Simulation summary

WN2 (P63/mmc); r²SCAN; maximum local moment m_max: 0.45 Bohr magnetons; saturation magnetic polarisation J_s: 0.00 T; spin polarization ratio at the Fermi energy (absolute value): 0.00 %; energy by which FM order is favored over the best competing order: -23.4 meV per magnetic atom
Ba2Te5Ti2 (P-1, No. 2); r²SCAN; density: 5.51 g/cm^3; energy above the convex hull of competing phases: 123 meV/atom; crystal binding energy relative to isolated atoms: 4.05 eV atom⁻¹
BaLa3As3S (P4/mmm); r²SCAN; formation enthalpy: -1.94 eV atom⁻¹
HfMg3O5 (P6_3/mmc, No. 194); r²SCAN; formation enthalpy: -2.95 eV atom⁻¹
B2 RuV (Pm-3m, No. 221), (210) surface plane; r²SCAN; surface energy σ: 2.77 J m-2
Ca2OTe (Cmcm); r²SCAN; density: 3.87 g/cm^3; crystal binding energy relative to isolated atoms: 4.78 eV atom⁻¹
Ba3NiTe4 (I-4m2, No. 119); r²SCAN; atomic volume: 37.5 Å³/atom
AgGaNb2S5 (Pca2_1, No. 29); r2SCAN+rVV10; atomic volume: 19.1 Å³/atom
SiTa (P-6m2, No. 187); r²SCAN; formation enthalpy: -0.25 eV atom⁻¹
Bi8Te7 (C2/m, No. 12); r2SCAN+rVV10; atomic volume: 34.9 Å³/atom
Bi2Mg8Te5 (C2, No. 5), carriers: holes; a thermal average over PBEsol's bands (fitted to HSE06's, with spin-orbit coupling); valence-band conductivity effective mass based on HSE06 bands: 1.526 m0
Ta2Mo2O11 (R-3m); r2SCAN+rVV10; formation enthalpy: -2.56 eV atom⁻¹
F6LaMn (Cmcm, No. 63); r2SCAN+U; formation enthalpy: -3.58 eV atom⁻¹
In2S3 (Fddd, No. 70); r2SCAN+rVV10; formation enthalpy: -0.75 eV atom⁻¹ [lab value: In2S3 (I41/amd): formation enthalpy = -355.8 kJ/mol (298 K)]
MnNiSi2Ti2 (P2_1/m, No. 11), (101) surface plane; r2SCAN+rVV10; workfunction: 4.15 eV
CuInO (P4/nmm, No. 129); r²SCAN; formation enthalpy: -0.78 eV atom⁻¹
chalcopyrite-type N2NaP, (100) surface plane; r²SCAN; surface energy σ: 1.76 J m-2
Li3O4P (P-43n, No. 218); r²SCAN; shear modulus G: 47 GPa; Young's modulus of elasticity: 116 GPa
O7Pb2Ta2 (Ima2, No. 46); r²SCAN; formation enthalpy: -2.50 eV atom⁻¹
CuMn3O4 (Cmmm, No. 65); r2SCAN+U; shear modulus G: 52 GPa; Young's modulus of elasticity: 139 GPa
CoInTeO5 (P1); r2SCAN+U+rVV10; calculated band gap: 1.93 eV
N2O5Zr (P-1, No. 2); r2SCAN+rVV10; formation enthalpy: -1.50 eV atom⁻¹
LaY3O6 (P1), no spin; r2SCAN+rVV10; calculated band gap: 2.06 eV
InN4NbW (Pmma, No. 51); r²SCAN (remark: the magnetic order is undecided); maximum local moment m_max: 0.20 Bohr magnetons; saturation magnetic polarisation J_s: 0.00 T; spin polarization ratio at the Fermi energy (absolute value): 0.00 %; energy by which FM order is favored over the best competing order: -4 meV per magnetic atom